Q: What does RPBE on r2SCAN geometries give for dissolved Zn in W2C in P-31m (rich limits set by the pure elements or spontaneous vacancies, ignoring other compounds) (remark: the same calculation in r2SCAN missed its lab check)?
A: The equilibrium activation energy Q for diffusion via W vacancies in the W-rich limit, measured from its lowest-energy site is 4.08 eV and the Q (V_W mechanism, equilibrium, C-rich, from the most stable site) is 4.02 eV.

Q: What does DFT (r2SCAN) give for dissolved Os in tetragonal WSi$_{2}$ in I4/mmm (rich limits set by the pure elements or spontaneous vacancies, ignoring other compounds) (remark: this method missed its lab check; may not be converged with the cell's size; this route is in doubt)?
A: The equilibrium activation energy Q for diffusion via W vacancies in the W-rich limit, measured from its lowest-energy site is 10.01 eV and the Q (V_W mechanism, equilibrium, Si-rich, from the most stable site) is 9.07 eV.

Task: estimate the PBEsol on r2SCAN geometries result for dissolved Sc in WC in P-6m2 (rich limits set by the pure elements or spontaneous vacancies, ignoring other compounds) (remark: the same calculation in r2SCAN missed its lab check; may not be converged with the cell's size; this route is in doubt).
Answer: equilibrium activation energy Q for diffusion via W vacancies in the W-rich limit, measured from its lowest-energy site 10.05 eV and Q (V_W mechanism, equilibrium, C-rich, from the most stable site) 9.55 eV